Simulation summary

| compound | system | functional | remark | overall reaction energy per atom removed [eV] |
|---|---|---|---|---|
| adatom on Mo(110) | reaction Mo* + HCOOH(g) → Mo(HCOO)(g) + 0.5 H2(g) at the added Mo atom (originally bonded to 4 Mo), 1.75 nm² cell | RPBE//r2SCAN+rVV10 | not checked against measurements | 3.96 |